First-principles data

crystal & space group & case & theory & remark & result \\
\hline
α-SSn & Pnma, no. 62 & -2.25% uniaxial deformation along [010] & LDA & doubtful: it relaxed to a cell whose proportions differ from the given one's by over 8% & softest optical mode frequency at q = 0 (negative if unstable) 40.37 cm^-1 \\
GaHf₄Pb & I422, no. 97 & at the lattice parameters of Hf₄AlPb & HSE06 & - & softest optical mode frequency at q = 0 (negative if unstable) 50.87 cm^-1 \\
CoNZn₃ & P4/mmm, no. 123 & +1% uniaxial deformation along [001] & r²SCAN & - & softest optical mode frequency at q = 0 (negative if unstable) -108.1 cm^-1 \\
BrC₂NO & P-1, no. 2 & - & HSE06+D3 & - & softest optical mode frequency at q = 0 (negative if unstable) 31.66 cm^-1 \\
Br₃Mo & R-3c, no. 167 & - & PBE0 & not the ground state & softest optical mode frequency at q = 0 (negative if unstable) 65.43 cm^-1 \\
rock-salt ZnO & Fm-3m & -0.5% uniaxial strain along [001] & HSE06 & - & softest optical mode frequency at q = 0 (negative if unstable) 228.1 cm^-1 \\
AsPd₂SiSr & I4mm, no. 107 & - & PBEsol & - & softest optical mode frequency at q = 0 (negative if unstable) 79.13 cm^-1; phonon resistivity ρph perpendicular to c at T = 300 K 39.64 μΩ·cm; phonon-limited resistivity along the c axis at 300 K 15.05 μΩ·cm; dimensionless electron–phonon coupling λel-ph 0.470; average distance an electron travels between collisions at 300 K 5.853 nm \\
CsCuS & Cmcm & - & r²SCAN & - & softest optical mode frequency at q = 0 (negative if unstable) 32.65 cm^-1; ⟨ε∞⟩ 3.897; static refractive index n(0) averaged over directions 1.974 \\
B₂GaP₂Sb & P3m1, no. 156 & - & PBEsol & - & softest optical mode frequency at q = 0 (negative if unstable) 83.84 cm^-1 \\
BaAg5 & F-43m & - & HISS & - & softest optical mode frequency at q = 0 (negative if unstable) 39.20 cm^-1 \\
CScTeY & P-6m2, no. 187 & - & PET-OMAD-S (machine-learned potential) & - & softest optical mode frequency at q = 0 (negative if unstable) 79.63 cm^-1 \\
Ga₃La₂Sr & P4/mmm, no. 123 & - & PBEsol & - & softest optical mode frequency at q = 0 (negative if unstable) 53.64 cm^-1 \\